compound  case  functional  result
pair of neutral Hf and Bi atoms in vacuum  lowest electronic state found  scalar-relativistic r²SCAN  highest occupied orbital energy (0.45 Å apart) -2.08 eV; highest occupied orbital energy (0.5 Å apart) -3.51 eV; highest occupied orbital energy (0.6 Å apart) -4.50 eV; highest occupied orbital energy (0.7 Å apart) -5.11 eV; highest occupied orbital energy (0.8 Å apart) -4.87 eV; highest occupied orbital energy (0.9 Å apart) -4.51 eV
an isolated pair of neutral Te and Ir atoms  lowest electronic state found  scalar-relativistic r²SCAN  highest occupied orbital energy (0.9 Å apart) -4.86 eV; highest occupied orbital energy (1 Å apart) -5.19 eV; highest occupied orbital energy (1.1 Å apart) -4.98 eV; highest occupied orbital energy (1.2 Å apart) -4.63 eV; highest occupied orbital energy (1.3 Å apart) -5.11 eV; highest occupied orbital energy (1.4 Å apart) -4.57 eV
an isolated pair of neutral Sr and Tl atoms  lowest electronic state found  scalar-relativistic r²SCAN  highest occupied orbital energy (2.4 Å apart) -3.58 eV; highest occupied orbital energy (2.6 Å apart) -3.35 eV; highest occupied orbital energy (2.8 Å apart) -3.17 eV; highest occupied orbital energy (3 Å apart) -3.33 eV
pair of neutral He and Cs atoms in vacuum  lowest electronic state found  scalar-relativistic r²SCAN  highest occupied orbital energy (2.4 Å apart) -2.18 eV; highest occupied orbital energy (2.6 Å apart) -2.19 eV; highest occupied orbital energy (2.8 Å apart) -2.20 eV; highest occupied orbital energy (3 Å apart) -2.21 eV; highest occupied orbital energy (3.25 Å apart) -2.23 eV; highest occupied orbital energy (3.5 Å apart) -2.24 eV
pair of neutral Ca and Xe atoms in vacuum  lowest electronic state found  scalar-relativistic r²SCAN  highest occupied orbital energy (2 Å apart) -3.02 eV; highest occupied orbital energy (2.2 Å apart) -3.04 eV; highest occupied orbital energy (2.4 Å apart) -3.06 eV; highest occupied orbital energy (2.6 Å apart) -3.10 eV; highest occupied orbital energy (2.8 Å apart) -3.17 eV; highest occupied orbital energy (3 Å apart) -3.25 eV
pair of neutral Mn and Au atoms in vacuum  lowest electronic state found  scalar-relativistic r²SCAN  highest occupied orbital energy (0.7 Å apart) -4.39 eV; highest occupied orbital energy (0.8 Å apart) -4.06 eV; highest occupied orbital energy (0.9 Å apart) -3.97 eV; highest occupied orbital energy (1 Å apart) -4.22 eV; highest occupied orbital energy (1.1 Å apart) -4.14 eV; highest occupied orbital energy (1.2 Å apart) -4.19 eV
pair of neutral Ar and Ti atoms in vacuum  lowest electronic state found  scalar-relativistic r²SCAN  highest occupied orbital energy (1.1 Å apart) -3.99 eV; highest occupied orbital energy (1.2 Å apart) -3.34 eV; highest occupied orbital energy (1.3 Å apart) -3.15 eV; highest occupied orbital energy (1.4 Å apart) -3.10 eV; highest occupied orbital energy (1.5 Å apart) -3.14 eV; highest occupied orbital energy (1.6 Å apart) -3.24 eV
pair of neutral C and Lu atoms in vacuum  lowest electronic state found  scalar-relativistic r²SCAN  highest occupied orbital energy (0.2 Å apart) -4.83 eV; highest occupied orbital energy (0.25 Å apart) -4.41 eV; highest occupied orbital energy (0.3 Å apart) -5.39 eV; highest occupied orbital energy (0.35 Å apart) -4.90 eV; highest occupied orbital energy (0.4 Å apart) -3.98 eV; highest occupied orbital energy (0.45 Å apart) -3.22 eV
an isolated pair of neutral C and N atoms  lowest electronic state found  scalar-relativistic r²SCAN  highest occupied orbital energy (0.25 Å apart) -2.93 eV; highest occupied orbital energy (0.3 Å apart) -2.72 eV; highest occupied orbital energy (0.35 Å apart) -2.59 eV; highest occupied orbital energy (0.4 Å apart) -2.47 eV; highest occupied orbital energy (0.45 Å apart) -2.19 eV; highest occupied orbital energy (0.5 Å apart) -5.16 eV
pair of neutral Te and La atoms in vacuum  lowest electronic state found  scalar-relativistic r²SCAN  highest occupied orbital energy (2.4 Å apart) -3.52 eV
pair of neutral Mg and Cu atoms in vacuum  lowest electronic state found  scalar-relativistic r²SCAN  highest occupied orbital energy (0.45 Å apart) -3.72 eV; highest occupied orbital energy (0.5 Å apart) -4.38 eV; highest occupied orbital energy (0.6 Å apart) -5.02 eV; highest occupied orbital energy (0.7 Å apart) -4.59 eV; highest occupied orbital energy (0.8 Å apart) -4.52 eV; highest occupied orbital energy (0.9 Å apart) -4.13 eV
an isolated pair of neutral Ca and Cr atoms  lowest electronic state found  scalar-relativistic r²SCAN  highest occupied orbital energy (0.5 Å apart) -4.03 eV; highest occupied orbital energy (0.6 Å apart) -4.22 eV; highest occupied orbital energy (0.7 Å apart) -6.85 eV; highest occupied orbital energy (0.8 Å apart) -6.10 eV; highest occupied orbital energy (0.9 Å apart) -5.32 eV; highest occupied orbital energy (1 Å apart) -4.38 eV
an isolated pair of neutral Sr and Pd atoms  lowest electronic state found  scalar-relativistic r²SCAN  highest occupied orbital energy (0.7 Å apart) -2.30 eV; highest occupied orbital energy (0.8 Å apart) -2.96 eV; highest occupied orbital energy (0.9 Å apart) -3.25 eV; highest occupied orbital energy (1 Å apart) -3.34 eV; highest occupied orbital energy (1.1 Å apart) -3.32 eV; highest occupied orbital energy (1.2 Å apart) -3.28 eV
pair of neutral Ca and I atoms in vacuum  lowest electronic state found  scalar-relativistic r²SCAN  highest occupied orbital energy (2 Å apart) -3.24 eV; highest occupied orbital energy (2.2 Å apart) -3.40 eV; highest occupied orbital energy (2.4 Å apart) -3.57 eV
an isolated pair of neutral S and Y atoms  lowest electronic state found  scalar-relativistic r²SCAN  highest occupied orbital energy (0.5 Å apart) -4.27 eV; highest occupied orbital energy (0.6 Å apart) -4.04 eV; highest occupied orbital energy (0.7 Å apart) -4.43 eV; highest occupied orbital energy (0.8 Å apart) -4.24 eV; highest occupied orbital energy (0.9 Å apart) -2.86 eV; highest occupied orbital energy (1 Å apart) -3.31 eV
pair of neutral Li and Tc atoms in vacuum  lowest electronic state found  scalar-relativistic r²SCAN  highest occupied orbital energy (0.35 Å apart) -3.81 eV; highest occupied orbital energy (0.4 Å apart) -3.40 eV; highest occupied orbital energy (0.45 Å apart) -5.01 eV; highest occupied orbital energy (0.5 Å apart) -5.12 eV; highest occupied orbital energy (0.6 Å apart) -5.30 eV; highest occupied orbital energy (0.7 Å apart) -5.28 eV